Si(111), with one H on each top Si atom, after adsorbing 1.7 HF per nm², removal of one surface atom as SiHF2(g), 1.15 nm² cell; RPBE//r²SCAN+rVV10 (remark: not checked against measurements; a rebuilt layer, which a real surface needn't reach; an upper bound); removal energy (at the easiest site found, with any ligands taken from the surface): 2.61 eV
H/W(110) with 1.2 H atoms nm⁻² adsorbed on the originally clean surface, removal of one surface atom as W(g), A = 0.85 nm² per surface cell; rev-vdW-DF2//r²SCAN+rVV10 (remark: not checked against measurements; an upper bound); removal energy (at the easiest site found, with any ligands taken from the surface): 10.39 eV
TiN(100), starting from the clean surface, with 5.6 N per nm² each exchanged for 2 O, removal of one surface atom as TiO2(g), A = 0.71 nm² per surface cell; rev-vdW-DF2//r²SCAN+rVV10 (remark: not checked against measurements; a rebuilt layer, which a real surface needn't reach; an upper bound); removal energy (at the easiest site found, with any ligands taken from the surface): 7.32 eV
initially bare bixbyite In$_2$O$_3$(111) surface after replacement of 3.4 O/nm² with F (2 F per O replaced), removal of one surface atom as InF3(g), A = 1.78 nm² per surface cell; r²SCAN+rVV10 (remark: not checked against measurements; a rebuilt layer, which a real surface needn't reach; an upper bound); removal energy (at the easiest site found, with any ligands taken from the surface): 6.34 eV
MgO(100), starting from the clean surface, with 11.4 O per nm² each exchanged for 2 F, removal of one surface atom as MgF2(g), A = 1.41 nm² per surface cell; HSE06//r²SCAN+rVV10 (remark: not checked against measurements; a rebuilt layer, which a real surface needn't reach; an upper bound; the slab may be too thin); removal energy (at the easiest site found, with any ligands taken from the surface): 5.10 eV
F/Mo(110) with 3.6 F atoms nm⁻² adsorbed on the originally clean surface, removal of one surface atom as Mo(g), A = 0.84 nm² per surface cell; r²SCAN+rVV10 (remark: not checked against measurements; an upper bound); removal energy (at the easiest site found, with any ligands taken from the surface): 7.10 eV
mixed H/I-terminated Ge(111), made from the one-H-per-top-Ge-atom surface by replacing 2.4 H per nm² with I, removal of one surface atom as GeI2(g), A = 1.25 nm² per surface cell; HSE06//r²SCAN+rVV10 (remark: not checked against measurements; an upper bound); removal energy (at the easiest site found, with any ligands taken from the surface): 5.00 eV
HCl-dosed m-HfO$_2$($\bar{1}$11), initially clean, at an uptake of 1.5 HCl nm⁻², removal of one surface atom as H2O(g), A = 1.31 nm² per surface cell; RPBE//r²SCAN+rVV10 (remark: not checked against measurements; an upper bound); removal energy (at the easiest site found, with any ligands taken from the surface): 1.78 eV
initially bare wurtzite ZnO(10-10), after adsorbing 6.0 HF per nm², removal of one surface atom as H2O(g), 1.34 nm² cell; r²SCAN+rVV10 (remark: not checked against measurements; a rebuilt layer, which a real surface needn't reach; an upper bound); removal energy (at the easiest site found, with any ligands taken from the surface): 1.55 eV
F/Cu(111) with 27.3 F atoms nm⁻² adsorbed on the originally clean surface, removal of one surface atom as Cu(g), A = 0.66 nm² per surface cell; rev-vdW-DF2//r²SCAN+rVV10 (remark: not checked against measurements; a rebuilt layer, which a real surface needn't reach; an upper bound; its electronic state is in doubt); removal energy (at the easiest site found, with any ligands taken from the surface): 4.04 eV
H/Ni(110) with 5.9 H atoms nm⁻² adsorbed on the originally clean surface, removal of one surface atom as Ni(g), A = 0.68 nm² per surface cell; rev-vdW-DF2//r²SCAN+rVV10 (remark: not checked against measurements; an upper bound; its electronic state is in doubt); removal energy (at the easiest site found, with any ligands taken from the surface): 5.38 eV
initially bare Si0.5Ge0.5(100), with buckled dimers (p(2×2)), after adsorbing 6.5 F per nm², removal of one surface atom as SiF3(g), 1.23 nm² cell; HSE06//r²SCAN+rVV10 (remark: not checked against measurements; a rebuilt layer, which a real surface needn't reach; an upper bound; one random arrangement of the alloy); removal energy (at the easiest site found, with any ligands taken from the surface): 2.82 eV
rearranged OH-bearing amorphous Al$_2$O$_3$ slab with 3.6 Cl atoms per nm² in place of OH, removal of one surface atom as AlCl3(g), A = 1.11 nm² per surface cell; HSE06//r²SCAN+rVV10 (remark: not checked against measurements; a rebuilt layer, which a real surface needn't reach; an upper bound; one patch of a glass that a learned potential made); removal energy (at the easiest site found, with any ligands taken from the surface): 4.61 eV
Br/Al(110) with 13.3 Br atoms nm⁻² adsorbed on the originally clean surface, removal of one surface atom as AlBr(g), A = 0.90 nm² per surface cell; rev-vdW-DF2//r²SCAN+rVV10 (remark: not checked against measurements; a rebuilt layer, which a real surface needn't reach; an upper bound); removal energy (at the easiest site found, with any ligands taken from the surface): 2.19 eV
($\bar{1}$11) surface of monoclinic ZrO$_2$, bare at first, after ligand exchange of 6.8 O per nm² at a ratio of 2 F per O, removal of one surface atom as ZrF4(g), A = 1.33 nm² per surface cell; RPBE//r²SCAN+rVV10 (remark: not checked against measurements; an upper bound); removal energy (at the easiest site found, with any ligands taken from the surface): 0.45 eV
Cl/Ag(111) with 13.9 Cl atoms nm⁻² adsorbed on the originally clean surface, removal of one surface atom as AgCl(g), A = 0.86 nm² per surface cell; rev-vdW-DF2//r²SCAN+rVV10 (remark: not checked against measurements; a rebuilt layer, which a real surface needn't reach; an upper bound); removal energy (at the easiest site found, with any ligands taken from the surface): 2.40 eV